DFT results

NbSeI2, two-dimensional structure
functional: AM05
electron affinity: 4.22 eV

ordered CdS0.5Se0.5, two-dimensional structure
functional: DFT (PBE)
remark: doubtful
electron affinity: 4.60 eV

PtSSe, two-dimensional structure
functional: DFT (PBEsol)
remark: doubtful
electron affinity: 4.85 eV

Sb4S3Te3, sheet
functional: HSEsol
remark: doubtful
electron affinity: 5.06 eV

SnSSe, sheet
functional: DFT (r2SCAN)
remark: doubtful
electron affinity: 5.02 eV

VReS4, sheet, on the lattice of MoReS4
functional: DFT (PBEsol)
electron affinity: 4.75 eV

ordered WS1.5Se0.5, two-dimensional structure, +1.5% equibiaxial in-plane strain
functional: hybrid DFT (HSE06)
remark: doubtful
electron affinity: 3.55 eV

Cd2AsI, sheet
functional: PBE+D3(BJ)
electron affinity: 3.91 eV

ordered In0.5Ga0.5S, two-dimensional structure
functional: PBEsol+SOC
remark: doubtful
electron affinity: 4.53 eV

HfZrTiSe6, two-dimensional structure, +0.75% equibiaxial in-plane strain
functional: RPBE
electron affinity: 5.18 eV

MoSe2, sheet, -1% biaxial strain in its plane
functional: DFT (PBEsol)
electron affinity: 3.75 eV

Ge2SSe, sheet, +1.2% biaxial strain in its plane
functional: DFT (PBE)
electron affinity: 3.37 eV